Simulation summary

formula, space group, case, experiment, theory, remark, result
YBO2Se, Cmc21, under uniaxial strain of +2.4% in the [010] direction, -, B1WC, -, calculated E_g (direct) 3.871 eV
B2Al5P7, R3m, at 6 GPa, -, GGA-PBEsol, -, calculated E_g (direct) 1.252 eV
AlIn3ScN5, Imm2, (001) plane strained biaxially by +3%, -, DSH, -, calculated E_g (direct) 1.830 eV
Zr2N2Te, Immm, (001) plane strained biaxially by +1%, -, HSE, -, calculated E_g (direct) 1.274 eV; median optical transition energy 5.244 eV; energy difference ΔE with respect to the unstrained lattice 2.946 meV per atom; average in-plane stress (σ_xx + σ_yy)/2 (tensile > 0) 2.546 GPa
SnMg2Se4, Fd-3m, (001) plane strained biaxially by -0.8%, -, HSE, -, calculated E_g (direct) 0.512 eV; energy difference ΔE with respect to the unstrained lattice 0.785 meV per atom; average in-plane stress (σ_xx + σ_yy)/2 (tensile > 0) -0.597 GPa
SiS2, C2221, -, -, HSE, -, calculated E_g (direct) 3.772 eV
BiScSeTe2, R-3m, -, -, mBEEF, -, calculated E_g (direct) 0.722 eV
Y2C3N6, C2/m, under uniaxial strain of +2% in the [010] direction, -, r²SCAN, -, calculated E_g (direct) 2.979 eV
Cs2InBiBr6, Fm-3m, -, -, TPSS, -, calculated E_g (direct) 0.972 eV
NaKRbP, P63mc, -, -, LC-ωPBE, -, calculated E_g (direct) 5.156 eV
Ga2GeO5, Pnnm, at 20 GPa, -, optPBE-vdW, -, calculated E_g (direct) 3.165 eV
ZrSiC2, P3m1, (0001) plane strained biaxially by +0.75%, -, HSE06@PBE, -, calculated E_g (direct) 1.030 eV
Ga7P6Sb, Cm, -, -, PBE0, -, calculated E_g (direct) 2.360 eV
Pb3ZnSSe3, Amm2, at 2 GPa, -, mTASK, -, calculated E_g (direct) 1.227 eV
C6H7N3O3, P21/c, (001) plane strained biaxially by +1.6%, -, r2SCAN+D3(BJ), -, calculated E_g (direct) 3.421 eV
Ba2SiO2S2, P21/m, -, -, mBJ, -, calculated E_g (direct) 4.436 eV
TiSnBa2O6, P4/mmm, initial symmetry P4/mmm, -, r²SCAN, -, calculated E_g (direct) 3.258 eV
Bi4CaSrO8, Cm, -, -, r2SCAN+D3(BJ), -, calculated E_g (direct) 3.168 eV
SnGe2SeTe2, Cm, -0.75% uniaxial strain along [010], -, GGA-PBEsol, doubtful: the gap is so narrow that the bands may be crossed or inverted, calculated E_g (direct) 0.249 eV
Ga4AlP3Sb2, Imm2, -, -, r²SCAN, -, calculated E_g (direct) 0.772 eV
cubic perovskite GeTiO3, -, -, -, HSE, -, calculated E_g (direct) 3.175 eV; median optical transition energy 6.296 eV
C6H7NO3, P21/m, -, -, HSE03, -, calculated E_g (direct) 4.274 eV
GaHg2NaS4, I-42m, (001) plane strained biaxially by +1.5%, -, DD-r2SCANH, -, calculated E_g (direct) 1.773 eV
PbMgKCs, Amm2, -, -, HSE, doubtful: the gap is so narrow that the bands may be crossed or inverted, calculated E_g (direct) 0.294 eV
Hg2Cs2Br2I3Cl, Pm, under uniaxial strain of +1.6% in the [001] direction, -, RS-DDH, doubtful: the cell may not be fully relaxed, calculated E_g (direct) 4.069 eV
AlIn2P2As, P3m1, (0001) plane strained biaxially by -0.8%, -, r2SCANh, -, calculated E_g (direct) 1.580 eV
Ga4CaO7, C2/c, under uniaxial strain of +1.6% in the [100] direction, -, SCAN+rVV10, -, calculated E_g (direct) 3.123 eV
CO2-III, Cmce, at 6 GPa, -, r2SCAN+D3(BJ), -, calculated E_g (direct) 7.998 eV
AgC4P3, Ima2, -, -, B1WC, -, calculated E_g (direct) 0.627 eV; median optical transition energy 1.902 eV
tetragonal TiCaO3 perovskite, -, under uniaxial strain of -0.75% in the [110] direction, "unstrained TiCaO3 (orthorhombic perovskite, Pnma): smallest direct gap = 3.5 eV (Gamma-Gamma, approximate)", GW (G0W0 from HSE06), -, calculated E_g (direct) 4.433 eV
Sn2HgCdCu4Te8, Amm2, at 8 GPa, -, HSE, -, calculated E_g (direct) 0.637 eV
P4SO6, P21/c, at 3 GPa, -, RS-DDH, -, calculated E_g (direct) 4.933 eV